ωB97X-D3(BJ) run on gaseous SbF2, name: antimony difluoride finished: Hirshfeld charge on Sb = 0.52 e, Hirshfeld atomic charge of each F = -0.26 e, Hirshfeld atomic spin population of antimony = 0.89, Hirshfeld spin on each F = 0.06
PBEsol on HSE06 geometries run on monoclinic ZrO2, Sn substitutional on Zr, charge +1, spin 1/2, about C1 symmetry, nucleus: Zr with 7 O at 2.05 to 2.27 Å, 2.27 Å from the atom with the most spin (remark: the isotropic part lacks core polarization) finished: axial hyperfine parameter b of ⁹¹Zr (defined by A∥ = a + 2b) = 0.31 MHz
RPBE-D3//r²SCAN+rVV10 run on NEt3 adsorbed on Si(100)-(2×1), with one Cl on each dimer atom, molecular adsorbate, areal density 0.85 nm⁻² (remark: not checked against measurements) finished: adsorption energy, defined as E(adsorbate/surface) − E(surface) − E(free adsorbate) = -0.39 eV
B2GP-PLYP-D3(BJ)//ωB97X-D3(BJ) run on gaseous IrF3(NH2)⁺, triplet, cation of: amidotrifluoroiridium (remark: a ground state's spin is unsure) finished: triplet-to-singlet electronic energy change = -0.25 eV
transition-state theory on HSE06//r²SCAN+rVV10 with r²SCAN+rVV10's prefactor run on single adatom of Si on a one-layer-thick MoS2 sheet (remark: the same calculation in r2SCAN+rVV10 missed its lab check on barriers; functionals disagree on its spin) finished: hopping rate per path in the easiest direction at 25 °C = 2.4e+08 s⁻¹, hopping rate per path in the easiest direction at 100 °C = 1.3e+09 s⁻¹, hopping rate per path in the easiest direction at 250 °C = 9e+09 s⁻¹, hopping rate per path in the easiest direction at 400 °C = 2.6e+10 s⁻¹
r²SCAN run on zinc blende ZnO with Li on 4.17% of the cation sites and In on 4.17% of the cation sites, stress-free, one quasi-random Zn44Li2In2O48 cell (remark: not checked against measurements) finished: cell length a = 4.566 Å
r²SCAN run on NiAl (Pm-3m, No. 221), shear plane (123), shear direction [11-1], remaining stresses zero (remark: not checked against measurements) finished: engineering shear strain at peak shear stress = 27 %
r²SCAN+rVV10 run on octamethylcyclotetrasiloxane adsorbed on bare Cu(111), molecular adsorbate, areal density 0.67 nm⁻² finished: energy cost of deforming the surface to its adsorbed geometry = 0.00 eV, adsorbate deformation energy = 0.04 eV, E_int between the deformed adsorbate and surface = -0.98 eV, nonlocal dispersion contribution to the adsorption energy = -0.74 eV